Simulation summary

Compound; Space group; Case; Method; Result
AgGa2Te3I; Cm; -; r²SCAN+rVV10; "electron mass (along b) 0.18 m_e; electron mass (at 10° from c) 0.50 m_e; electron mass (at 10° from the normal to the bc plane) 2.0 m_e"
Cs4RbNaAs2; P-6m2; -; r²SCAN+rVV10; "mean Bader basin volume (Cs) 42.3 Å³; mean Bader basin volume (Rb) 30.9 Å³; mean Bader basin volume (Na) 15.8 Å³; mean Bader basin volume (As) 58.5 Å³"
Zr2TiBi; P4/mmm; -; r²SCAN; magnetic moment 0.00 μB/atom
Mg5Ag2Ga12; C2/m; -; r²SCAN; formation energy -0.04 eV/atom
CuAg3Zn12; P4/mmm; -; r²SCAN; "shear modulus 29.9 GPa; Young's modulus 81.8 GPa; Poisson ratio 0.37; density 8.47 g/cm³; hydrostatic bulk modulus 102 GPa; universal anisotropy index 1.2"
Y5CoAg2; Pbam; -; r²SCAN; resistivity times mean free path along worst axis 52.6 ×10⁻¹⁶ Ω m²
La3RuSn2; Pnma; 99Ru Mössbauer spectrum; r²SCAN; "isomer shift against Ru metal (Ru) -0.19 mm/s; quadrupole coupling (Ru) 0.93 mm/s; field gradient Vzz (Ru) 12.0 ×10²¹ V/m²; field gradient's asymmetry (Ru) 0.86"
LaCe2Rh2Pd2Si4; Immm; -; r²SCAN; "electrons per atom (filled shells, La 5d) 2.1; band centre from the Fermi level (filled shells, La 5d) -2.52 eV; electrons per atom (filled shells, La 4f) 0.2; band centre from the Fermi level (filled shells, La 4f) -1.74 eV; electrons per atom (filled shells, Ce 5d) 2.1; band centre from the Fermi level (filled shells, Ce 5d) -2.65 eV"
AgZn2Al6; C2/c; -; r²SCAN; "nearest neighbours (Zn–Al) 2.57 Å; nearest neighbours (Ag–Al) 2.65 Å"
Co2NiZn; P4mm; -; r²SCAN; "states at the Fermi level per eV per atom of its element (Co 3d) 0.73; states at the Fermi level per eV per atom of its element (Ni 3d) 0.54; states at the Fermi level per eV per atom of its element (Zn 3d) 0.012"
RaSi(PO4)2; C2/m; -; r²SCAN; "energy above hull 0.0 meV/atom; cohesive energy 5.78 eV/atom; density 4.75 g/cm³; formation energy with spin-orbit coupling -2.807 eV/atom"
SrCa2LaCu; P4/mmm; -; r²SCAN; "field gradient Vzz (Cu) 10.1 ×10²¹ V/m²; field gradient's asymmetry (Cu) 0.00; quadrupole coupling size (Cu) 53.7 MHz; highest NQR line (Cu) 26.9 MHz"